DFT results

amorphous HfO₂ slab, bare before O was replaced by 2 Br at 2.5 per nm², recoil ejection of Hf from the surface, 0 K, 1.19 nm² cell, one trajectory: Hf kicked outward along the normal with 12.24 eV, 3 Hf-O and 4 Hf-Br bonds to the surface, 1.62 Å below the topmost atom; r2SCAN molecular dynamics (remark: may be off, as the trajectory didn't conserve energy well; a learned potential made the glass); gain in potential energy (at 335.92 fs): 8.86 eV; gain in potential energy (at 434.92 fs): 9.66 eV; gain in potential energy (at 710.91 fs): 8.07 eV; gain in potential energy (at 848.9 fs): 8.82 eV